Calculated properties

r2SCAN+D3(BJ) predicts that rhombohedral La2GeCl2 (space group R-3m, no. 166) has a calculated bandgap of 0.59 eV.